Simulation summary

| compound | space group | system | method | calculated energy gap [eV] |
|---|---|---|---|---|
| InGa2AlO6 | R3 | uniaxial strain ∥ [0001]: +3% | GW (G0W0 from PBE) | 4.29 |
| AlGaMgO4 | R3m | - | PW91 | 3.05 |
| Pb3Ge13 | P3m1 | - | PBE+SOC | 0.00 |
| WGeSi | I4mm | (100) in-plane biaxial strain of +0.75% | vdW-DF2 | 0.00 |